DFT results

The initial uptake of bis(cyclopentadienyl)dimethylhafnium with no inhibitor on clean Cu(111) vs. hydroxylated m-ZrO₂(1̄11) with 4.5 bridging OH/nm² (precursor at 10 Pa) was studied in transition-state theory on rev-vdW-DF2//r²SCAN+rVV10 (no better than guessing on published processes) (remark: this method missed its lab check on sticking probabilities; first steps on ideal surfaces, not a film's selectivity; the limits are for a further step that takes 1 s or no time; this approach missed its lab check on selectivity; uptake on Cu(111) may be too high), where its lower limit of log_10[R_uptake(Cu(111))/R_uptake(ZrO₂)] at 150 °C equals -9.4, its lower limit of log_10[R_uptake(Cu(111))/R_uptake(ZrO₂)] at 250 °C equals -7.3, its lower limit of log_10[R_uptake(Cu(111))/R_uptake(ZrO₂)] at 350 °C equals -5.8, its maximum log10 ratio of uptake rates, Cu(111) over ZrO₂, at 150 °C (upper bound) equals -5.6 and its maximum log10 ratio of uptake rates, Cu(111) over ZrO₂, at 250 °C (upper bound) equals -4.5.